formula  space group  functional  calculated E$_{g}$^SOC [eV]
Na$_{2}$TlCdF$_{8}$ (sodium thallium cadmium fluoride)  Pmmm  r2SCAN  0.00
V$_{6}$PtGa intermetallic  Amm2  r2SCAN  0.00